First-principles data

rocksalt CaO by evGW0 from r2SCAN → least direct gap by evGW0 7.28 eV [measured: smallest direct gap 6.88 eV (NaCl type, single crystal, 2 K, direct gap at X point)]
Cd2Ge2As3P [C2] by evGW0 from r2SCAN → least direct gap by evGW0 0.73 eV